Q: What does r²SCAN+rVV10 give for the band of the O-H stretch of weakly hydrogen-bonded OH bonded to Si (the lower in wavenumber of 2 such; one mode per cell) at the reacting site before the step O-HfCl3* + O → O-HfOCl2* + Cl (earlier: HfCl4 binds at O-H and loses Cl as HCl) on low-cristobalite SiO2(101) (single-silanol coverage: 4.9 nm⁻²) (lateral cell size 1.6 nm²) (remark: such values missed their lab check in r2SCAN+rVV10)?
A: The ν̃_harm is 3706 cm^-1 and the harmonic frequency of the deuterated isotopologue (D replacing H) is 2699 cm^-1.

Task: estimate the RPBE on r²SCAN geometries result for the recoil ejection of H from the surface of mixed OH/H2O-terminated AlN(0001), 3:1 OH:H2O over the top Al atoms (outermost H atom with 1 H-O bond to the surface, recoil along the outward surface normal, 1.00 nm² cell, 0 K) (remark: not checked against measurements).
Answer: energy cost of removing a neutral hydrogen atom with all atomic positions fixed 5.13 eV

Task: estimate the HISS result for Mg on Si's site next to interstitial C in 4H-SiC [P63mc] (on the quasi-cubic site of Si, net spin 1 μB at charge +1 and 0 μB at charge 0, in a metastable form at charge 0) (remark: it has rearranged away from the named sites; such barriers missed their lab check, and real ones can be far lower).
Answer: classical activation energy for electron capture at charge +1, from the CC diagram 2.12 eV, Eb (Marcus), electron capture, q = +1 0.64 eV, classical hole-capture energy barrier from the crossing of the configuration-coordinate curves, initial charge 0 0.15 eV and hole capture barrier from Marcus theory (initial charge state 0) 0.17 eV

Q: What does HSE06-D3(BJ)//r²SCAN+rVV10 give for the etch step *Ga + *NH + HF(g) + HF(g) → *Ga-F + *NH-H + HF(g) (HF splitting its H-F bond over Ga and NH, with a second HF as the proton's relay) on GaN(10-10), with one F on each top Ga and one H on each top N (0.99 nm² cell) (remark: the saddle covers only a later part of the step)?
A: The computed band gap of the thin slab at the transition state, including surface states is 3.84 eV.

Task: estimate the RPBE on r²SCAN geometries result for vacancy-mediated migration of Ta in RuSi (ruthenium monosilicide) [Pm-3m] (substitutional on the Ru site, paired with V_Ru) (remark: not checked against measurements; an upper bound; activation energies built on it missed their lab check).
Answer: migration energy for three-dimensional diffusion 3.05 eV and E_saddle,max (solute hops) − E_min (solute–vacancy pair) 2.30 eV

Q: What does RPBE on r²SCAN geometries give for an added Fe atom in ZrB2 [P6/mmm] (having taken the site of one B, which it pushed off)?
A: The magnetic moment on the Fe atom is 0.67 μ_B.

Q: What does HSE06 on r²SCAN geometries give for an interstitial Pb impurity in hydrogenated silicon nitride dielectric (amorphous SiN:H, [H] = 20 at.%) (cell average, taking the minimum-energy configuration from each cell) (remark: not checked against measurements; the glass is a bond-switching model; the guest binds to a flaw of the glass in some cells)?
A: The (4+/2+) defect level above the top of the valence band is 0.35 eV and the (2+/0) defect level above the top of the valence band is 2.34 eV.

Task: estimate the RPBE//rev-vdW-DF2 result for HCOOH* → HCO* + OH* on CO/Ir(111) (CO precoverage = 3.9 nm⁻²) (simulation cell of 1.03 nm² in the surface plane) (remark: any barrier to entering the layer is left out).
Answer: apparent activation energy relative to the gas-phase reactant 1.01 eV

Task: estimate the HSE06 ΔSCF on r²SCAN+rVV10 geometries result for a C atom (in a molecule with no bond to the surface; bonded to 3 H and Si; one of 6 alike) of intact adsorbed SiMe3(NHSiMe3) on amorphous HfO2 with 6.7 OH per nm² (coverage 0.84 per nm²) (remark: its lab check passed, but had no case like this; one small patch, and a learned potential made the glass).
Answer: C 1s core ionization energy (relative to the vacuum level of the surface with no adsorbate, calibrated using one experimental peak) 288.80 eV

Task: estimate the DFT (r2SCAN) result for N(O) in zircon-type hafnium orthosilicate.
Answer: QTAIM charge of the N atom with the defect in the +5 charge state 0.63 e, QTAIM charge of the N atom with the defect in the +4 charge state 0.41 e, QTAIM charge of the N atom with the defect in the 0 charge state -1.47 e and QTAIM charge of the N atom with the defect in the -1 charge state -1.98 e

Q: What does DFT (r2SCAN) give for an O vacancy with added F near the interface of Hf0.5Zr0.5O2/SiO2 on Si(001) (0.1 Å into the amorphous SiO2 from interface 2, the first interface of SiO2 with Hf0.5Zr0.5O2) (remark: one site in one model; not checked against measurements)?
A: The passivation energy E_pass vs. molecular F2 (EF = Ev + Eg/2 of Si, exothermic if negative) is -5.99 eV and the reaction energy for passivation by HF with release of 1/2 H2 (EF at Si mid-gap, negative = exothermic) is -3.17 eV.

Q: What does DFT (r2SCAN) give for a Ga atom (bonded to 4 O; 3.19 Å from the defect) at an O vacancy (charge +2; the missing O was bonded to 2 Ga and 1 Zn; nearest metals Ga at 2.0 Å, Ga at 2.1 Å, Zn at 2.1 Å, Ga at 2.2 Å and Ga at 3.2 Å) in amorphous Ga-Zn mixed oxide with a molar Ga-to-Zn ratio of 1:1 (remark: such values missed their lab check; a learned potential made the glass; includes a lasting rearrangement of the glass)?
A: The ⁷¹Ga C_Q is 20.3 MHz and the asymmetry ηQ of the quadrupole coupling tensor is 0.73.

Q: What does rev-vdW-DF2//r²SCAN+rVV10 give for the etch step F2(g) → F (on a further Ge) + F (on the site's neighbour Ge and a further Si), with the surface's Ge-Si parted (the first reaction of F2 near the Ge-Ge back bond of (*Ge)(*Si)(*SiF)GeF) on Si0.5Ge0.5(100)-(2×1), with one F on each dimer atom (near the site: one Ge that starts bonded to Si at 2.37, Ge at 2.43, Ge at 2.45 and Ge at 2.45 Å, 1.22 nm² cell) (remark: not checked against measurements; one random arrangement of the alloy)?
A: The E_ads of the reactant (negative if bound) is -0.16 eV and the ΔE (separated reactants → product) is -5.07 eV.

Task: estimate the DFT (r2SCAN) result for Cd(i) in Ta4N5 [I4/m] (remark: not checked against measurements).
Answer: heat of solution of Cd from bulk cadmium 4.37 eV

Task: estimate the DFT (r2SCAN) result for Si2N2O [Cmc21] (sinoite structure, axes c < b < a, in tension along [001], other stresses relaxed).
Answer: transverse strain ε_[100] under an applied tensile strain of 1% -0.1 %, transverse strain ε_[100] under an applied tensile strain of 2.5% -0.4 %, transverse strain ε_[100] under an applied tensile strain of 5% -0.8 %, transverse strain ε_[100] under an applied tensile strain of 7.5% -1.3 %, transverse strain ε_[100] under an applied tensile strain of 10% -1.9 % and transverse strain ε_[100] under an applied tensile strain of 12.5% -2.5 %

Q: What does DFT (PBEsol) give for the band of the Si-N stretch of NH bonded to two Si (mixed with the Si-F stretch of F bonded to Si; one mode per cell) on amorphous Si3N4 with 4.3 F and 4.3 NH per nm² (lateral cell size 1.2 nm²) (remark: such values missed their lab check in r2SCAN+rVV10; one small patch, and a learned potential made the glass)?
A: The ν̃_harm is 905 cm^-1.